bilayer of GaSe-type Ga2SSe (S-Ga-Ga-Se from the bottom) on PtSe2 sliding from AbC AbbA to AbC BccB stacking, site letters run upward, cations lowercase and anions uppercase, layers constrained to equal in-plane lattice constants by LDA (remark: not checked against measurements) → lattice constant a 3.648 angstrom, change in the electrostatic potential rise from the vacuum below to the vacuum above -112.2 mV, switchable 2D polarization (half the absolute change in out-of-plane dipole moment per unit area) 0.497 pC/m, sliding barrier out of AbC AbbA stacking 26.07 meV per unit cell, energy barrier per interface area for sliding out of AbC AbbA stacking 2.263 meV Å⁻², interlayer sliding barrier for sliding away from AbC BccB stacking 14.08 meV per unit cell